[r2SCAN meta-GGA] K₃Cl₂I (P3̄m1, No. 164): energy of formation = -2.08 eV/atom